bare W(110) against amorphous Si3N4 having 4.3 NH2 and 4.3 NH sites per nm², initial uptake of bis(diethylamino)silane after the inhibitor (dimethylamino)trimethylsilane (100 Pa; a layer with a one-molecule gap in each cell wherever it stays), precursor at 10 Pa / transition-state theory on optB88-vdW//r2SCAN+rVV10 (no better than guessing on published processes) (remark: r2SCAN+rVV10 missed its lab check on sticking probabilities; first steps on ideal surfaces, not a film's selectivity; one patch of a glass that a learned potential made; the slab has a lower form; this approach missed its lab check on selectivity; uptake on W(110) may be too high) / log10 of the W(110)/Si3N4 uptake rate ratio at 150 °C: 11.4 / log10 of the W(110)/Si3N4 uptake rate ratio at 250 °C: 10.7 / log10 of the W(110)/Si3N4 uptake rate ratio at 350 °C: 10.1